First-principles data

hexagonal YNiSn in P6̄2m, #189
functional: PET-OMat-S (machine-learned potential)
elastic stiffness coefficient c44: 64.07 GPa
ν_VRH: 0.283
vL (polycrystal): 4.597 km/s
transverse sound velocity vt of the polycrystalline aggregate: 2.528 km/s
Debye temperature from elastic constants: 308.6 K

orthorhombic K₂P₃ in Fddd, #70, V_P⁰ defect (site 1 of 2), periodic cell with 40 atoms
functional: evGW0@r²SCAN
remark: doubtful
computed maximum gap around the Fermi energy: 1.622 eV

tetragonal Mg₄SnSb in P4/mmm, #123, Sb_Sn⁰ defect, periodic cell with 48 atoms
functional: MS-PBEl
remark: doubtful
electronic density of states near the Fermi level (within about 0.4 eV): 0.394 states/eV per atom

tetragonal Cd₄SSeTe₂ in P4̄m2, #115, Te_Se⁰ defect, 32-atom cell, chemical potentials of the pure elements
functional: DFT-r2SCAN
defect formation enthalpy ΔHf: 0.40 eV

Zr4Nb2Fe3Zn3 in C2/m
functional: DFT-PBEsol
formation energy per atom: -0.16 eV/atom

PtSnNb2S8 in Pm, sheet, 1 layer
functional: DFT (LDA)
electronic density of states near the Fermi level (within about 0.2 eV): 0.344 states/eV per atom

Li₂TlCl₃, (010)-cut slab, film thickness ~8 Å, plane indexed on the ordered lattice, Cs replacing the outermost Tl atoms
functional: optB88-vdW
E_vac − E_VBM: 5.94 eV

Sn2Ge7Si3 in Cm
functional: DFT-HSE06
computed energy gap between occupied and unoccupied states: 0.101 eV

hexagonal WRh₃ in P6₃/mmc, #194, Cu_W defect, on 1 of 6 sublattice sites
functional: optB88-vdW
remark: doubtful: it includes the strain energy of another functional's geometry
substitutional energy: 1.21 eV

orthorhombic beryllium silicon nitride, (100) surface, 5.0 Å thick film
functional: DFT-r2SCAN
E_surf: 2.16 J/m2

rhombohedral Ti₃TaC₂N₂ in R3̄m, #166, (112̄0) surface, 4.6 Å thick film
functional: r²SCAN+SOC
E_vac − EF: 3.70 eV

CaAuSb in P63mc
functional: DFT-PBEsol
remark: without LO-TO splitting
top zone-centre optical mode: 218 cm-1

beta-copper monoiodide in P3̄m1, #164, ultrathin sheet, N = 2 layers
functional: rVV10
electron effective mass m*: 0.27 m_e

double perovskite La₂CoPtO₆
functional: optB88-vdW
remark: doubtful: the gap is so narrow that the bands may be crossed or inverted
computed electronic band gap: 0.03 eV

Y2ScN3 in P-3m1, (11-20) surface, 5.0 Å film
functional: HSEsol
conduction band minimum below the vacuum level: 2.49 eV

monoclinic silver chromium thiophosphate (AgCrP₂S₆) in P2/c, #13, ultrathin sheet, N = 2 layers
functional: rVV10
remark: not the ground state
maximum site-projected spin moment: 2.760 Bohr magnetons

cubic Tl₂ReCl₆ in Fm3̄m, #225, (111) surface, 22.5 Å thick film
functional: DFT-PBEsol
remark: not the ground state
E_surf: 0.05 J/m2

Sb5Se8 in F-43m, (001) surface, 11.7 Å film
functional: DFT-PBEsol
E_vac − EF: 4.80 eV

tetragonal Sr₂Pd in I4/mcm, #140
functional: PET-OMAD-S (machine-learned potential)
cell volume per atom: 31.7 Å³/atom

tetragonal BaIrPdIn₂ in P4/nmm, #129, (100) surface, 4.7 Å thick film
functional: HSEsol+SOC
remark: doubtful
electronic density of states near the Fermi level (within about 0.2 eV): 0.373 states/eV per atom

monoclinic lutetium orthoniobate (LuNbO₄) in C2/m, #12, (001) surface, 20.2 Å thick film
functional: HISS+SOC
computed minimum direct band gap: 5.832 eV

monoclinic BaLaNiBiO₆ in Cm, #8, Mo_Bi defect, on 1 of 4 sublattice sites
functional: r²SCAN+rVV10
total spin moment per cell: 7.074 Bohr magnetons
maximum site-projected spin moment: 1.603 Bohr magnetons

monoclinic WMoS₃Se in Cm, #8, ultrathin sheet, 1 ML
functional: evGW0@PBEsol
computed electronic band gap: 2.62 eV

Ca4SnP in P4/mmm, (101) surface, 12.3 Å film
functional: DFT (LDA)
remark: doubtful: it includes the strain energy of another functional's geometry
E_surf: 0.60 J/m2

monoclinic Mg₅Rh₆Bi in C2/m, #12, V_Mg⁰ defect (site 2 of 3), periodic cell with 36 atoms
functional: DFT-r2SCAN
average outward displacement of the defect's nearest neighbors: -0.067 Å
maximum displacement of a host atom from its unrelaxed position: 0.084 Å

B1 magnesium selenide, Ni_Mg defect, on 1 of 27 sublattice sites
functional: DFT-r2SCAN
total spin moment per cell: 2 Bohr magnetons
maximum site-projected spin moment: 1.452 Bohr magnetons

tetragonal Pd₅Ag₂Te in I4mm, #107, Ag_Pd⁰ defect (12-fold site), 32-atom cell, chemical potentials of the pure elements
functional: r²SCAN+D3(BJ)
defect formation enthalpy ΔHf: 0.36 eV

Pd5In6 in C2/m, neutral In vacancy (13-fold site), 33-atom cell, Pd-rich
functional: PET-MAD-S 1.6 (machine-learned potential)
defect formation enthalpy ΔHf: 0.34 eV

monoclinic Mg₃Se₂S in Cm, #8
functional: DFT-HSE06
computed electronic band gap: 3.70 eV

monoclinic Sn₂GeSi in Pm, #6
functional: vdW-DF3-opt1
electronic density of states near the Fermi level (within about 0.4 eV): 0.089 states/eV per atom

tetragonal BaSrMgS₂I₂ in I4mm, #107
functional: N12
mh* (harmonic average over directions): 0.847 m_e
Hill shear modulus: 17.46 GPa
VRH-averaged elastic modulus E: 44.39 GPa
ω_max(Γ) of the simulation cell: 358.9 cm-1
mixing energy relative to Ba₂MgS₂I₂ and Sr₂MgS₂I₂ in the I4/mmm structure: 0.881 meV per atom
ν_VRH: 0.272

trigonal AgAuPdSn in P3m1, #156, (112̄0) surface, 4.6 Å thick film
functional: DFT-r2SCAN
remark: doubtful
electronic density of states near the Fermi level (within about 0.2 eV): 0.368 states/eV per atom